B2GP-PLYP-D3(BJ)//ωB97X-D3(BJ) predicts that cleavage of the RuCl(CO)4–Cl bond in gas-phase RuCl2(CO)4 (remark: not checked against measurements) has a D_0 of 3.06 eV.
r2SCAN gives an O atom (bonded to 3 Zn; 3.33 Å from the defect) at an O vacancy (charge +2; the missing O was bonded to 4 Zn; nearest metals Zn at 2.4 Å, Zn at 2.5 Å, Zn at 2.5 Å, Zn at 2.6 Å and Zn at 2.8 Å) in amorphous In-Zn oxide (In:Zn = 1:3) (remark: not checked against measurements; a learned potential made the glass; without the cell's charged background, about 0.2 eV higher per unit of positive charge; with the core hole its sign may differ) an O 1s binding energy shift without final-state effects, relative to the O average in the defect-free film of -0.43 eV and an initial-state O 1s core-level binding energy shift relative to the same atom in the defect-free structure of 0.33 eV.
RPBE//rev-vdW-DF2 predicts that the reaction Ti(NH2)CpCl2* → TiCpCl2* + NH2* on N/Ti-terminated TiN(100) (remark: this method puts whole depositions too far uphill) has an energy of reaction with all species adsorbed separately of 0.16 eV.
harmonic transition-state theory on RPBE//rev-vdW-DF2 gives the reaction AlH(N(CH3)2)* → AlH* + N(CH3)2* on Al/Rh-terminated RhAl(110) a log10 of the rate constant of the forward reaction in s⁻¹ at 200 °C of -3.9, a log10 of the rate constant of the forward reaction in s⁻¹ at 300 °C of -1.3, a log10 of the rate constant of the forward reaction in s⁻¹ at 400 °C of 0.6 and a common logarithm of the rate constant of the back reaction in s⁻¹ per site, at 300 °C and unit coverages of 10.7.
rev-vdW-DF2 gives N in place of one Cu atom 2.1 Å below the Cu(111) surface (N relaxes off the site) (remark: this method missed its lab check on pure metals) a substitution energy of N for Cu (N referenced to gas-phase NH3 minus 3/2 H2, Cu to solid Cu) of 3.22 eV and a solute segregation energy (zero at the corresponding site 4.1 Å deep, negative where this site is more stable) of -0.23 eV.
B3LYP-D4/C-PCM predicts that the intermediate in the aqueous cleavage of the Si-O bond of Si(OH)-O at a corner of the prism Si6O9, on the edge between its two triangles, whose other corners bear H (a cluster model of SiO2) by HF with H3O⁺ (3 further explicit waters, etchant at 1 mol/L, its parts already together, associative path; at this point: adduct) has a silicon–oxygen separation along the bond to the leaving group of 1.668 Å, an internuclear separation R(Si–F) of the new bond of 1.773 Å and a ∠(new bond, bond to LG) of 89 °.
optB88-vdW//rev-vdW-DF2 gives CHCCH* on Ru(10-11) (remark: the same calculation in rev-vdW-DF2 missed its lab check) a formation energy ΔEf with respect to gaseous CH4 and H2 of 2.38 eV.
scalar-relativistic r²SCAN predicts that an isolated pair of neutral H and Mg atoms (lowest electronic state found, spin-unrestricted) has a 2M_S at R = 0.05 Å of 1, a 2M_S at R = 0.07 Å of 1, a 2M_S at R = 0.1 Å of 1, a 2M_S at R = 0.125 Å of 1, a 2M_S at R = 0.15 Å of 1 and a 2M_S at R = 0.2 Å of 1.
PBEsol ΔSCF on r²SCAN+rVV10 geometries predicts that an N atom (bonded to 4 W of the surface) of adsorbed atomic N on clean W(110) (areal coverage of 0.88 per square nanometer) (remark: not checked against measurements) has a ΔBE(N 1s) vs. N bonded to 3 H in gas-phase NH3, after adding the work function Φ of the adsorbate-free surface of -3.61 eV.
r²SCAN on HSE06 geometries gives a Si monovacancy in zinc-blende Si0.5Ge0.5 (an ordered alloy, charge +1, spin 1/2, about C3v symmetry, nucleus: Si with 4 Ge at 2.40 to 2.43 Å, 5.95 Å from the atom with the most spin, mean of 3 alike) (remark: sensitive to the k-mesh) a spin-up minus spin-down electron count in the atom's Voronoi cell of 0.023 electrons.
scalar-relativistic r²SCAN gives a single gas-phase pair of neutral Ga and Cd atoms (most stable electronic state found) a HOMO level at 0.7 Å separation of -5.28 eV, a HOMO level at 0.8 Å separation of -5.90 eV, a HOMO level at 0.9 Å separation of -5.67 eV, a HOMO level at 1 Å separation of -5.22 eV, a HOMO level at 1.1 Å separation of -5.52 eV and a HOMO level at 1.2 Å separation of -5.26 eV.
ωB97M-V/C-PCM//B3LYP-D4 gives the aqueous cleavage of the Si-Si bond of Si(OH)3-SiH3 (a cluster model of silicon) by HF (4 further explicit waters, etchant at 1 mol/L, associative path) (remark: this method missed its lab check; the change with temperature is unreliable) a log10(k_Eyring/s⁻¹) per bond at 80 °C with 1 mol/L etchant of 0.5.